formula, symmetry, theory, result
monoclinic Sr2FePtO6, C2/m, r²SCAN+U, magnetisation μ0M 0.094 T; spin polarisation at the Fermi level -72 %
monoclinic WRh4Ir2, C2/m, r2SCAN, mean Bader atomic volume of tungsten 12.2 Å^3; mean Bader atomic volume of rhodium 13.9 Å^3; mean Bader atomic volume of iridium 15.6 Å^3